Simulation summary

Formula	Symmetry	Theory	Remark	K/μ	Longitudinal elastic wave velocity (v_l) [km/s]	Transverse elastic wave velocity v_t [km/s]	Mean sound velocity v_m [km/s]	Debye temperature T_D [K]	Minimum lattice thermal conductivity [W/m-K]
Ba5Pb3	I4/mcm	DFT (r2SCAN)	metallic, and in good metals electrons carry most of the heat	1.55	2.56	1.51	1.67	139	0.24
LaYIn3	Cmcm	DFT (r2SCAN)	metallic, and in good metals electrons carry most of the heat	1.82	3.79	2.13	2.38	233	0.49
Y6SnAs2Se3	C2/m	r2SCAN+rVV10	metallic, and in good metals electrons carry most of the heat	1.55	4.98	2.93	3.25	331	0.70
TiNb2Ga4	I4/mmm	DFT (r2SCAN)	metallic, and in good metals electrons carry most of the heat	1.73	5.80	3.31	3.68	429	1.1
BiUTe	P4/nmm	r2SCAN+rVV10	metallic, and in good metals electrons carry most of the heat	1.71	3.24	1.85	2.06	196	0.40
ZrGeSeS3	Cmc21	r2SCAN+rVV10	-	1.50	3.81	2.26	2.50	264	0.58
Ca10(PO4)6Te	P-3	DFT (r2SCAN)	-	2.04	6.57	3.58	3.99	502	1.4
Al2SbO6	P42/mnm	DFT (r2SCAN)	metallic, and in good metals electrons carry most of the heat	1.98	8.50	4.67	5.21	723	2.2
Ba3Ge6O9N4	P3	DFT (r2SCAN)	-	1.85	5.07	2.84	3.16	376	0.96
Ti6CSe2	C2/m	DFT (r2SCAN)	metallic, and in good metals electrons carry most of the heat	2.01	6.56	3.59	4.00	485	1.3
Mo2(PO4)(P2O7)	C2	r2SCAN+U	-	2.05	6.10	3.32	3.70	462	1.2
CrTiTe4	P2/m	r2SCAN+rVV10	metallic, and in good metals electrons carry most of the heat	2.48	2.77	1.42	1.59	157	0.34